Simulation summary

crystal & symmetry & case & theory & remark & result & lab value \\
\hline
Cd2 O3 Sr1 & Cmmm, no. 65 & - & PBEsol & doubtful: two programs disagree under PBEsol; without LO-TO splitting & maximum zone-center phonon frequency (no LO-TO splitting) 560 1/cm & - \\
Ge1 Sn3 Te4 & Pm-3m, no. 221 & - & LDA & - & max. Γ phonon freq. (computed cell) 104.5 1/cm & - \\
C1 Cd1 N2 & R-3m, no. 166 & - & revPBE0 & - & calculated minimum vertical band gap 4.529 eV & - \\
Cu2HgBrCl2I & P1 & +1.6% biaxial strain in the (001) plane & GFN1-xTB (tight binding) & - & E_strain 1.154 meV per atom; average in-plane stress (σ_xx + σ_yy)/2 (tensile > 0) 0.404 GPa & - \\
Ge2 Si2 Ti1 Zr1 & C2/m, no. 12 & - & HSE06 & - & calculated VBM–CBM gap 0.00 eV & - \\
Ge1 S1 Tl2 & I-42d, no. 122 & - & r2SCAN & - & lowest zone-center optical phonon frequency (negative if imaginary) 26.52 1/cm & - \\
Hg1 K1 Li1 Te1 & F-43m, no. 216 & - & PBEsol & - & atomic volume 28.0 Å³/atom & - \\
Al1 Ga1 K2 Te4 & I-42m, no. 121 & - & HSE06 & - & calculated VBM–CBM gap 1.90 eV & - \\
Mn4 Ni1 Pt3 & P4/mmm, no. 123 & on the lattice of Mn4Co3Ni & PBEsol & without LO-TO splitting & maximum zone-center phonon frequency (no LO-TO splitting) 388 1/cm & - \\
Ge5 S2 Se2 Te1 & R3m, no. 160 & - & PET-MAD-S 1.6 (machine-learned potential) & - & ΔE_f -0.13 eV atom⁻¹ & - \\
SnC & P42/mnm & +0.5% uniaxial strain along [001] & r2SCANh & - & calculated VBM–CBM gap 1.76 eV & - \\
C1 Ge1 Ti2 & R-3m, no. 166 & - & PBEsol & - & basal-plane resistivity due to electron-phonon scattering at 300 K 22.51 uOhm cm; ρ_ph(300 K) along c 37.19 uOhm cm; λ_ep 0.443; mean free path of electrons at 300 K 5.165 nm & C1 Ge1 Ti2 (MAX phase): resistivity = 30 μΩ cm (300 K, residual resistivity ratio 3.2) \\
Al2 Bi3 Ga1 & Imm2, no. 44 & on the lattice of GaAl2Sb3 & r2SCAN & - & average nearest-neighbor distance 2.665 Å; average nearest-neighbor distance at the 4-coordinate Bi site 2.669 Å & - \\
Sr1 Te2 & I4/mcm, no. 140 & - & PBEsol & - & elastic constant C44 21.73 GPa; Poisson's ratio (Voigt–Reuss–Hill average) 0.264; polycrystalline longitudinal elastic wave velocity v_l 3.370 km s⁻¹; polycrystalline shear wave velocity 1.909 km s⁻¹; elastic-constant Debye temperature T_D 196.2 K & - \\
Cu2 La1 O2 Te2 Y1 & P4mm, no. 99 & - & MACE-MPA-0 (machine-learned potential) & - & elastic constant C44 17.57 GPa; Poisson's ratio (Voigt–Reuss–Hill average) 0.338 & - \\
TiCu & Pmmm & on the lattice of TiIr & PBEsol+SOC & - & net spin moment 0.45 μB per atom & - \\
Be1 Cd2 Mg1 Te4 & P-42m, no. 111 & - & PBEsol & - & calculated minimum vertical band gap 1.504 eV & - \\
Ag2 Au1 Rb1 S2 & C2/m, no. 12 & -1.6% biaxial strain in the (010) plane & optB88-vdW & doubtful: it relaxed to a cell whose proportions differ from the given one's by over 8% & E_strain 1.269 meV per atom; average in-plane stress (σ_xx + σ_yy)/2 (tensile > 0) -0.458 GPa & - \\
Zr3RhGa5 & P-62m & - & PBEsol & - & bulk modulus K 139 GPa & - \\
HfZrSbN & P-6m2 & - & MACE-MPA-0 (machine-learned potential) & - & G_Hill 67.36 GPa; Hill-averaged Young's modulus 178.9 GPa; elastic constant C11 230.6 GPa; elastic constant C12 123.7 GPa; elastic constant C13 146.5 GPa; elastic constant C33 276.2 GPa & - \\
Mg1 S3 Zn2 & I-4m2, no. 119 & at 2 GPa & vdW-DF3-opt1 & - & calculated minimum vertical band gap 2.466 eV & - \\
S1 Sn1 & Pnma, no. 62 & +2.4% uniaxial strain along [001], other dimensions held & r2SCAN & doubtful: it relaxed to a cell whose proportions differ from the given one's by over 8% & E_strain 1.155 meV per atom; σ (uniaxial, tension positive) 0.647 GPa & - \\
Cd2 Hg1 Se4 Zn1 & Pmm2, no. 25 & - & Stillinger-Weber (force field) & - & G_Hill 27.26 GPa; Hill-averaged Young's modulus 70.39 GPa; Poisson's ratio (Voigt–Reuss–Hill average) 0.291; polycrystalline longitudinal elastic wave velocity v_l 3.824 km s⁻¹; polycrystalline shear wave velocity 2.076 km s⁻¹; elastic-constant Debye temperature T_D 231.4 K & - \\
Cd3 Mg1 S1 Se3 & R3m, no. 160 & -1% biaxial strain in the (0001) plane & r2SCAN & without LO-TO splitting & maximum zone-center phonon frequency (no LO-TO splitting) 311 1/cm & - \\
ZnTe & F-43m & +1.5% shear strain between [001] and [110] & PBEsol & - & lowest zone-center optical phonon frequency (negative if imaginary) 184.4 1/cm & - \\
K1 Li1 O4 Se1 & F-43m, no. 216 & - & PBEsol & without LO-TO splitting & maximum zone-center phonon frequency (no LO-TO splitting) 903 1/cm & - \\
Ag1 Br1 H1 I1 & Pm, no. 6 & - & MS0 & doubtful: the gap is so narrow that the bands may be inverted & electron effective mass 0.42 m0 & - \\
zircon-type ZrSiO4 & - & -1% biaxial strain in the (110) plane & HSE06 & - & calculated minimum vertical band gap 6.769 eV & - \\
Si1 Ti3 Zn2 Zr3 & P-62m, no. 189 & - & PET-OMAD-S (machine-learned potential) & - & atomic volume 17.6 Å³/atom & - \\
SrCuBr4 & I4/mcm & - & PBEsol & doubtful; without LO-TO splitting & maximum zone-center phonon frequency (no LO-TO splitting) 216 1/cm & - \\
Hf1 Nb1 Se8 Zr2 & C2/m, no. 12 & -1% biaxial strain in the (100) plane & r2SCAN+rVV10 & - & largest Nb–ligand distance in the first coordination shell 2.623 Å; strain perpendicular to the (100) plane 0.707 % & - \\
Ga2 Mg1 Te4 & I-4, no. 82 & - & r2SCAN & - & harmonic mean of the directional hole effective masses 0.344 m0 & - \\